Calculated properties

According to TASK, missing N atom near the interface of a Si₃N₄ film on GaN(11̄00) (d_int = 0.5 Å in GaN (interface #2), 1NN shell: 3 Ga, 1 Si) (remark: one site in one model; includes a wider rearrangement of the stack; involves a charge at which the stack's own anions bond to each other; not converged with the cell's size; the same calculation in HSE06 missed its lab check) has a defect effective U parameter centered on charge state +2 of -1.24 eV.
At the r2SCAN level, a Ga atom (neighbours O at 1.79, 1.79 and 1.83 Å; nearest metal Ga at 2.73 Å; 1.98 Å from the defect) at an O vacancy with one H 2.2 Å away (charge 0; as H on metal; the missing O was bonded to 2 Ga and 1 Zn; the metals nearest to the vacant site are Ga at 1.8 Å, Ga at 2.0 Å, Zn at 2.4 Å, Ga at 3.1 Å and Ga at 3.1 Å) in amorphous Ga-Zn oxide (Ga:Zn = 5:1) (remark: not checked against measurements; a learned potential made the glass; this method's Ga and In couplings were 30 to 70% too small in two measured radicals; the isotropic part lacks core polarization; this form is never the stable one in HSE06) shows a ⁶⁹Ga Fermi-contact hyperfine constant of 515 MHz, a ⁶⁹Ga hyperfine tensor eigenvalue closest to zero of 456 MHz, a ⁶⁹Ga hyperfine principal value (intermediate in magnitude) of 459 MHz and a gallium-69 principal hyperfine parameter A of largest magnitude of 630 MHz.
At the HSE06 on r²SCAN geometries level, an In atom (bonded to 4 O and 1 H; to 4 O without the defect; 1.96 Å from the defect) at interstitial H (charge -1; as H on metal; nearest metals In at 1.9 Å, In at 2.0 Å, In at 3.0 Å, Zn at 3.5 Å and Zn at 3.6 Å) in amorphous InGaZnO_x (In/Ga/Zn molar ratio 2/1/3) (remark: such values missed their lab check, which had only other elements; a learned potential made the glass; usually not the lowest form at this charge; includes a lasting rearrangement of the glass) shows an indium-115 quadrupolar coupling C_Q of -186 MHz.
According to rev-vdW-DF2, the band of the O-H stretch of hydrogen-bonded OH bonded to two Al (the lower in wavenumber of 2 such; one mode per cell) at the reacting site before the step O-H* + O-Hf(OH)3* → (O)2Hf(OH)2* + H2O (earlier: HfCl4 binds at O-H and loses Cl as HCl, then H2O replaces the grafted group's Cl with OH, releasing HCl (three times)) on hydroxylated α-Al2O3(0001), with 15.3 bridging OH per nm² (1.4 nm² cell) has a mean bond distance of the stretching bonds of 0.984 angstrom.
At the rev-vdW-DF2 level, the band of the symmetric Si-C stretch of CH3 bonded to Si (mixed with the symmetric Si-O stretch of O bonded to two Si; one mode per cell) at the reacting site before the step O-SiMe3* + SiCl4 → O-SiCl3* + SiMe3Cl (earlier: SiMe3(NMe2) binds at O-H and loses NMe2 as HNMe2) on α-cristobalite SiO2(101) with 4.9 single silanols per nm² (1.6 nm² cell) (remark: not checked against measurements; less sure, as it couples to atoms that were held) shows an out-of-plane IR intensity per cell of 4.5 km/mol.
According to RPBE, Ni substituting for Al at the Σ3 (112)[1-10] symmetric tilt grain boundary in L12 Al3Sc (0.61 solute atoms per nm²) (remark: not checked against measurements) has a most-stable-site segregation energy, bulk Al₃Sc same-site reference, negative when bound of -0.12 eV.
At the rev-vdW-DF2 level, the band of the Ti-Cl stretch of Cl bonded to Ti (mixed with the symmetric Ru-Ti stretch of Ti bonded to Cl and three Ru; one mode per cell) at the reacting site after the step TiCl2* → TiCl* + Cl* (earlier: TiCl4 dissociates at its bond to Cl, then the fragment gives Cl to the face) on clean Ru(0001) (cell area 1.0 nm²) (remark: such values missed their lab check in r2SCAN+rVV10; the product may have lower forms) shows a band position (harmonic approximation) of 444 1/cm.
At the HSE06 level, a Ba substitutional on Al (Ba_Al) in ScAl₇N₈ [Cm, no. 8] (ordered alloy, Wyckoff position 2a, coordinated by 4 N at an average distance of 1.91 Å) (remark: a lower state may be missing; the host's gap may be too narrow; not checked against measurements) shows an E(+2/+1) - E_VBM of 0.53 eV, an E_CBM - E(+2/+1) of 4.82 eV, an E(+1/0) - E_VBM of 0.86 eV, an E_CBM - E(+1/0) of 4.48 eV, an E(0/-1) - E_VBM of 1.43 eV and an E_CBM - E(0/-1) of 3.92 eV.
According to r²SCAN+rVV10, monoclinic (P21/c) HfO2 with Y on 12.5% of the cation sites and compensating vacancies on 3.12% of the O sites (clamped to the polar phase's (001) plane at +2% biaxial strain, in its own lowest orientation, one quasi-random Hf28Y4O62 cell) (remark: not checked against measurements) has a mean static k value at fixed strain of 17.1, an out-of-plane static dielectric constant at constant strain, long and twofold axes lying in the film plane of 19.0, a mean optical dielectric constant of 4.44, a lowest principal static dielectric constant at constant strain of 15.0, an intermediate principal value of the clamped static dielectric tensor of 17.3 and a maximum principal value of the clamped static dielectric tensor (constant strain) of 19.0.
According to r²SCAN+rVV10//rev-vdW-DF2, the elementary step SiHCl₃* → SiHCl₂* + Cl* on the Cl-precovered (7.9 per nm²) Si-terminated TaSi₂(101̄2) surface (surface cell area 1.53 nm²) (remark: the same calculation in rev-vdW-DF2 missed its lab check on clean surfaces' barriers; the layer has a lower arrangement that the search missed; the surface itself rearranges; counts from the reactant's rearranged layer; the top may be too high, as its layer is in a higher form than the reactant's; may include a further rebuilding of the surface; it binds differently on the clean surface) has a change in transition-state energy from the clean surface, with both energies relative to the gas of 1.81 eV.
According to rev-vdW-DF2, an ordered monolayer of the thiol C4H10S (R-SH → RS* + H*, R = butyl, H* on a surface anion) on bare tetragonal SrTiO3(001), TiO2-ended (4.95 molecules per nm², 3 per cell) (remark: this kind of calculation missed its lab check; protons moved, so the layer isn't quite the equation's product) has a monolayer thickness d between the uppermost atoms of the uncoated substrate and of the molecules, neglecting H of 6.8 angstrom.
At the r²SCAN+rVV10 level, the band of the symmetric Hf-O stretch of OH bonded to two Hf (mixed with the bend of OH bonded to two Hf; Hf-O stretch of OH bonded to two Hf; 2 modes per cell) at the reacting site after the step O-H* + HfBr4 → O-HfBr3* + HBr on hydroxylated monoclinic HfO₂(1̄11) with terminal and bridging OH densities of 2.3 and 2.3 nm⁻² respectively (cell area 1.3 nm²) (remark: such values missed their lab check in r2SCAN+rVV10; the product may have lower forms; less sure, as it couples to atoms that were held) shows an intensity-weighted band center in the harmonic approximation of 488 1/cm and a harmonic frequency with H replaced by D of 438 1/cm.
According to HSE06 ΔSCF on r²SCAN geometries, an In atom (with a share of the trapped electrons; neighbours O at 2.18, 2.25, 2.28, 2.30 and 2.41 Å; nearest metal In at 3.14 Å; 1.65 Å from the defect) at an O vacancy (charge 0; the missing O was bonded to 3 In; nearest metals In at 1.7 Å, In at 1.8 Å, In at 2.1 Å, In at 3.5 Å and In at 3.8 Å) in indium zinc oxide (amorphous, 5 In per 1 Zn) (remark: not checked against measurements; a learned potential made the glass; it may ionize in a larger cell) has an In 3d core-level shift (CLS) from the mean In binding energy in the pristine film of -0.07 eV.
At the PBEsol ΔSCF on r²SCAN+rVV10 geometries level, a Cl atom (in C3H7Cl2Si; bonded to Si) of reacted Si(nPr)Cl3 (split into C3H7Cl2Si (on Cu and O) and Cl (on Cu)) on pristine Cu₂O(111) (surface coverage 0.81 nm⁻²) (remark: its lab check passed, but had no case like this; another termination may be more stable; the surface is metastable, as it has a lower form; includes a rearrangement of the slab; other products may be lower) shows a Cl 2p3/2 binding energy (referenced to the vacuum level of the adsorbate-free surface, calibrated to one measured line) of 205.27 eV.
At the ωB97M-V/SMD//B3LYP-D4 with 12 explicit outer waters level, aqueous [Ce(C2H4NO2)(OH)(H2O)5]⁺ (dodecahedral, doublet, ligand bound by 1 amine N and 1 carboxyl O; ligand, in any protonation state: glycinate) shows a summed IAO partial charge of the outer waters of 0.11 e.
At the r²SCAN with HSE06 band edges level, Cd on B's site in cubic BAs [F-43m] (remark: not converged with the cell's size; this method missed its lab check on levels) shows a zero-phonon transition energy for electron capture by the q = 0 defect of 1.18 eV, a relaxation energy E_rel (electron capture, initial charge 0) of 0.12 eV, a mean phonon energy ħω for electron capture at q = 0 of 70 meV, a lower bound on the Huang–Rhys factor S for electron capture in charge state 0 of 1.7, a classical ΔEb for nonradiative electron capture at charge 0 of 2.44 eV and a PL band width W(300 K) for electron capture by the 0 state of 0.23 eV.
According to PBEsol on HSE06 geometries, Cr on Al's site in wurtzite AlN [P63mc] (charge +1, spin 1, about C3v symmetry, nucleus: Al with 4 N at 1.88 to 1.93 Å, 3.13 Å from the atom with the most spin, mean of 6 alike) has an e²qQ/h of ²⁷Al of 3.99 MHz and a local spin population from Voronoi analysis of 0.007 electrons.
At the PBEsol on HSE06 geometries level, the N-Ga pair (N_O–Gaᵢ) in monoclinic gallium oxide (charge +1, spin 1/2, on the O site with 3 Ga at a mean 1.87 Å, about Cs symmetry, nucleus: O with 3 Ga at 1.83 to 1.85 Å, 1.85 Å from the atom with the most spin) (remark: this charge is never the stable one) shows an a_iso(¹⁷O) of -84.7 MHz, an A_dip(¹⁷O) (A∥ = A_iso + 2A_dip) of -6.71 MHz, a ¹⁷O CQ of 5.83 MHz and a local spin population from Voronoi analysis of 0.054 electrons.
At the r²SCAN+rVV10//rev-vdW-DF2 level, cyclo[CH(SiH)CHCHCHCH]* → cyclo[CH(Si)CHCHCHCH]* + H* on the Si-terminated (110) surface of Mo₅Si₃ (remark: the same calculation in rev-vdW-DF2 missed its lab check) shows an intrinsic activation energy of the surface step, from the adsorbed reactant of 0.46 eV.
At the harmonic transition-state theory on optB88-vdW//rev-vdW-DF2 level, the reaction Rh(MeCp)(chd)* → Rh(chd)* + (MeCp)* on Rh(100) (chd: 1,3-cyclohexadiene) (remark: the same calculation in rev-vdW-DF2 missed its lab check on barriers; the path may rise further; only an estimate, as no saddle converged) shows a log10 of the site-normalized backward rate constant in s⁻¹ at unit coverages, 300 °C of -14.1 and a log10 of the fraction of gas-phase collisions with the surface that lead to reaction at 300 °C of 0.0.
According to r²SCAN+rVV10, a surface Mg atom (bonded to 5 O, and to Cl of the adsorbate; 0.1 Å above the adsorbate-free surface's top heavy atom; one of 3 alike) beside intact adsorbed SiHCl3 on bare MgO(100) (coverage 0.71 per nm²) (remark: a bond of the surface opens) has a Mg-O bond length (min) of 2.01 angstrom, a largest bond length d(Mg–O) of 2.30 angstrom and a surface–adsorbate Mg–Cl bond length of 2.49 angstrom.
According to r²SCAN molecular dynamics, the recoil ejection of TiO from the surface of initially bare TiN(100), then modified (N replaced by 2 O: 5.6 per nm²) (kick along the outward normal to the group TiO as a whole with ligands that it shared with its neighbours, which has 3 Ti-N, 2 Ti-O and 1 O-Ti bonds to the surface and whose Ti lies 1.77 Å below the highest atom, 0.71 nm² cell at 0 K, one trajectory after a recoil of 13.95 eV) has a change in potential energy ΔU at t = 75.96 fs of 7.35 eV, a change in potential energy ΔU at t = 91.12 fs of 7.88 eV, a change in potential energy ΔU at t = 107.36 fs of 7.85 eV, a change in potential energy ΔU at t = 123.4 fs of 8.15 eV, a change in potential energy ΔU at t = 142.74 fs of 9.23 eV and a change in potential energy ΔU at t = 161.24 fs of 9.10 eV.
According to r²SCAN+rVV10, a polar o-phase (Pca21) Hf₀.₅Zr₀.₅O₂ (011) film with 4 layers of metal ions and vacuum on both sides ([001] polar axis, Hf and Zr on alternating atomic planes, adsorption of 3 H₂O per face plus transfer of 1 H⁺ from the positive to the negative face in each 37 Å² cell) (remark: not checked against measurements; some molecules are loosely bound and turn easily; sensitive to the arrangement of H; the k-mesh can miss a band edge) has an electron affinity (negative polarization face) of 2.00 eV.
According to PBEsol on rescaled r²SCAN geometries, a suspended (100)-oriented film, 0.51 nm in thickness, of ScAl [Pm3̄m, no. 221] (3 atomic planes thick, aluminum outermost on each side) has a g(EF), electronic density of states per atom at the Fermi level of 0.820 states/(eV atom).